First-principles data

r2SCAN gives a (11-20)-oriented AgRu surface (R-3m, no. 166) (film thickness 9.5 Å) a density of electronic states g(E) within roughly 0.2 eV on either side of the Fermi level of 1.354 states/eV per atom.
HSE06+D3 predicts that a free-standing 2D crystal of ZrSn₂S₆ (P-31m, no. 162) (1-layer) has a cleaving energy of 0.21 J/m2.
PBEsol predicts that the (010) surface of MgY3Ir3Zn2 (Amm2) (12.2 Å film) has a surface formation energy of 1.55 J/m2.
HSE06 gives a (001)-oriented Ta₈Au surface (I4/mmm, no. 139) (film thickness 5.1 Å) a density of electronic states g(E) within roughly 0.2 eV on either side of the Fermi level of 0.853 states/eV per atom.